Simulation summary

compound  case  theory  remark  result
Ni deposition on an Ni(111) substrate by thermal ALD with sequential exposures to Ni(CH2CHCH2)2 and then H2  doses: 10 Pa for 2 s then 100 Pa for 10 s, with 5 s purges  a mean-field microkinetic model on rev-vdW-DF2 (worse than guessing on published processes)  this model missed its lab check; the model has no sink for the precursor's carbon, so any that stays limits growth; no growth of Ni, with solid C favoured; that may be false, as this functional puts deposition too far uphill  net Ni growth per cycle (100 °C) 0.12 atoms/nm²
thermal ALD of NiSi on Ni/Si-terminated NiSi(111) from NiCp2, then SiHCl3, then H2  doses: 10 Pa for 2 s then 100 Pa for 10 s then 100 Pa for 10 s, with 5 s purges  a mean-field microkinetic model on optB88-vdW//rev-vdW-DF2 (worse than guessing on published processes)  this model missed its lab check; the model has no sink for the precursor's carbon, so any that stays limits growth; some by-products' volatility is assumed; no growth of NiSi, with solid C favoured; that may be false, as this functional puts deposition too far uphill; not yet steady  net Ni growth per cycle (300 °C) -0.019 atoms/nm²